Calculated properties

We ran transition-state theory on r2SCAN+rVV10 on the reaction RuO4 → RuO3* + O* at a full inhibitor layer of (dimethylamino)dimethyl(octyl)silane (bound by SiMe2(nOct)(NMe2) → SiC12H28N* + ½ H2; 1.1 per nm²) on bare TiN(100) (1.78 nm² cell, gas at 10 Pa) (remark: not checked against measurements; from a constrained structure, not a true saddle; other bonds change too; with estimated vibrations) and found that its log10 of the reverse rate constant in s⁻¹ (250 °C) is 11.2 and its log10 of the reaction probability per collision (250 °C) is 0.0.